Simulation summary

1. cubic BaSrCdMoO6 (space group F-43m): GGA-PBEsol mean electron effective mass 1.93 electron masses
2. K3Ca2F7 (space group I4/mmm): rVV10 mean electron effective mass 0.57 electron masses
3. rhombohedral YZnNS (space group R-3m): HSE06+D3(BJ) mean electron effective mass 0.28 electron masses
4. tetragonal Na2ZrCl6 (space group I4/m): r²SCAN (remark: doubtful) mean electron effective mass 2.35 electron masses
5. orthorhombic SrMg2Si2O7 (space group Imm2): PBEsol+U mean electron effective mass 0.40 electron masses
6. orthorhombic K2TlPO4 (space group Imm2): mTASK (remark: doubtful) mean electron effective mass 1.26 electron masses
7. orthorhombic Sr3ZnO4 (space group Cmmm): GGA-PBEsol mean electron effective mass 0.29 electron masses
8. KAg3HfSe4 (space group P-43m): r²SCAN+D3(BJ)-ATM mean electron effective mass 0.29 electron masses
9. NaAg2Cl3 (space group I4/mmm): HSE mean electron effective mass 0.33 electron masses
10. trigonal Mg2CdZn3O6 (space group P3m1): MS1 mean electron effective mass 0.26 electron masses
11. orthorhombic BiSbO4 (space group Cmc21): TASK mean electron effective mass 2.07 electron masses
12. orthorhombic Cs2Li4AsSb (space group Pmm2): WC mean electron effective mass 0.20 electron masses
13. monoclinic ScNbO4 (space group C2/m): MS-PBEl mean electron effective mass 1.04 electron masses
14. cubic NaBaScWO6 (space group F-43m): vdW-DF2 (remark: doubtful) mean electron effective mass 0.68 electron masses
15. triclinic CuInGeTe3Se (space group P1): LDA (remark: doubtful) mean electron effective mass 0.33 electron masses
16. Tl3ClBr2 (space group P-3m1): GGA-PBEsol (remark: doubtful) mean electron effective mass 0.30 electron masses